Calculated properties

| Formula | Symmetry | System | Theory | Remark | Result |
|---|---|---|---|---|---|
| AsIn | F-43m, #216 | pure shear stress on the (001) plane in the [110] direction | DFT (r2SCAN) | - | relative change in shear-plane spacing at 1.4% shear strain 0.0 %; relative change in shear-plane spacing at 3.5% shear strain 0.1 %; relative change in shear-plane spacing at 7% shear strain 0.5 %; relative change in shear-plane spacing at 10.5% shear strain 1.0 %; relative change in shear-plane spacing at 14% shear strain 1.8 %; relative change in shear-plane spacing at 17.5% shear strain 2.6 % |
| In | I4/mmm, #139 | bct structure, (011) plane sheared toward [100], with the other stresses relaxed | DFT (r2SCAN) | in r2SCAN the structure is unstable, or nearly so, even before it's strained | relative change in shear-plane spacing at 1.4% shear strain 0.0 %; relative change in shear-plane spacing at 3.5% shear strain 0.2 %; relative change in shear-plane spacing at 5.2% shear strain 0.6 %; relative change in shear-plane spacing at 6.1% shear strain 0.8 %; relative change in shear-plane spacing at 7% shear strain 1.0 %; relative change in shear-plane spacing at 7.4% shear strain 1.2 % |